Simulation summary

Si3Se5S [P42/m], gap: HSE06, wavelength: 193, period: 100, width: 30, height: 150 by Meep, on r²SCAN with the gap of HSE06 -> wire-grid extinction ratio at 193 nm 39.8 dB, wire-grid transmittance at 193 nm 26 %
tetragonal BaGe₂As₂ [P4₂mc], temperature: 900, bands: hse06, carriers: holes, doping: 19 by r²SCAN's bands fitted to HSE06's (with spin-orbit coupling) -> band gap of the bands used, in HSE06 with spin-orbit coupling 0.70 eV
TiReO4 [P2/c] by r²SCAN+rVV10 -> volume 10.4 Å³ per atom
Mn2TiGe [Fm-3m], double counting: fixed, bands: r2scan, kelvin: 600 by r²SCAN+DMFT at 600 K with a fixed double counting -> resistivity's change with a tenth of the assumed scattering rate 23 %, paramagnet's electronic thermal conductivity at 600 K by DMFT 8.3 W/(m K)
KHfSb [P4/nmm] by r2SCAN -> formation energy -0.43 eV per atom
tetragonal LiCu₂TaSe₄ [P4̄2m], temperature: 300 by Boltzmann equation in PET-MAD, on a structure that the potential relaxed and DFT didn't -> mean lattice thermal conductivity at 300 K by the Boltzmann equation in a learned potential 4.86 W/(m K), lattice thermal conductivity in its best direction at 300 K by the Boltzmann equation in a learned potential 6.09 W/(m K), lattice thermal conductivity in its worst direction at 300 K by the Boltzmann equation in a learned potential 2.41 W/(m K), ratio of the best direction's lattice thermal conductivity to the worst's at 300 K by the Boltzmann equation in a learned potential 2.53, mean lattice thermal conductivity with one isotope of each element at 300 K by the Boltzmann equation in a learned potential 4.92 W/(m K), mean width of the phonons, as a share of their frequency, at 300 K by the Boltzmann equation in a learned potential 2.46 %
(001)-oriented tetragonal InSn₂Br₅ surface [I4/mcm] by r²SCAN+rVV10 -> surface energy 0.19 J/m²
monoclinic SiSF₈ [P2₁/m] by HSE06 -> computed band gap 7.61 eV
orthorhombic NaInSb₃As [Pnma], temperature: 600, bands: hse06, carriers: electrons, doping: 19 by AMSET without the carriers' screening of phonons (r²SCAN's bands fitted to HSE06's, with spin-orbit coupling) -> Seebeck coefficient with 10¹⁹ electrons per cm³ at 600 K by AMSET -379 μV/K, peak power factor with electrons at 600 K by AMSET 20.6 μW/(cm K²), peak power factor with electrons at 600 K by AMSET along the best axis 38.5 μW/(cm K²), ratio of the best axis's peak power factor with electrons at 600 K by AMSET to the worst axis's at that doping 5.0, peak figure of merit with electrons at 600 K for an assumed lattice 0.63
tetragonal Cu₂BeSiSe₄ [I4̄2m] by r2SCAN -> rise of the highest Raman-active line for 1% of linear compression 19.1 cm⁻¹
tetragonal ordered MgSe₀.₅S₀.₅ [P4̄m2] by r²SCAN, harmonic -> lowest optical phonon at Γ (negative if imaginary) by r2SCAN 108 cm⁻¹, highest phonon at Γ without the LO shift by r2SCAN 332 cm⁻¹, lowest phonon among the waves that double the cell (negative if imaginary) by r2SCAN 61 cm⁻¹, most imaginary phonon (negative, or 0 if there is none) by r2SCAN 0 cm⁻¹, top of the phonon spectrum by r2SCAN 395 cm⁻¹, mean phonon frequency by r2SCAN 220 cm⁻¹
cubic MgTi₃N₄ [Pm3̄m], wavelength: 633, thickness: 10 by PBEsol -> redness a* -4, yellowness b* -14, chroma C* 15, share of sunlight that a flat surface absorbs 49 %, transmittance of daylight through a film 10 nm thick 59 %, width of the hyperbolic range of photon energy 0.00 eV
Li3Ti4Pt4In3Sn [R3m] by HSE06 -> computed least direct gap 1.47 eV
hexagonal RbTe₂O₆ [P6₃mc] by HSE06 -> computed band gap 2.87 eV
monoclinic PdSiS₃ [C2/m] by HSE06, with r²SCAN's spin-orbit correction -> computed band gap in the photodiode 2.33 eV
tetragonal ZnGeN₂ [P4̄m2] by r2SCAN -> formation energy -0.29 eV per atom